Computed values

Si dangling bond (backed by two Si and one O) with added NH2 near the interface of SiO2 on Si0.75Ge0.25(001) strained to Si, 0.8 Å into the Si0.75Ge0.25 from interface 2 by HISS (remark: one site in one model; shallow levels aren't counted; a lower structure may be missing; its depth differs with its charge) => sole stable charge state within the Si0.75Ge0.25 band gap 0.00 e
Sb on Si's site near the interface of pseudomorphic Si0.75Ge0.25 on Si(001), 2.0 Å into the Si from interface 1, at a site bonded to 4 Si by TASK (remark: one site in one model; shallow levels aren't counted) => sole stable charge state within the Si0.75Ge0.25 band gap 1 e
a regular Si atom (as a self-trapping site) near the interface of HfO2/SiO2 on Si0.75Ge0.25(001) strained to Si, 2.4 Å into the amorphous SiO2 from interface 4, the lower (001) face of Si0.75Ge0.25 against SiO2, at a site bonded to 4 O by HISS (remark: one site in one model; shallow levels aren't counted) => sole stable charge state within the Si0.75Ge0.25 band gap 0.00 e